Simulation summary

Q: What does DFT (r2SCAN) give for trigonal In6PAs4Sb [P3m1]?
A: The density is 5.424 g/cm³, the mean distance to the nearest neighbour is 2.644 Å, the lattice constant a is 4.337 Å, the lattice constant c is 21.45 Å and the mean distance from the In site to its 4 nearest neighbours is 2.666 Å.

Task: estimate the DFT (r2SCAN) result for orthorhombic CsRbNa2ZrTiO6 [Amm2].
Answer: mean electron mass 1.88 electron masses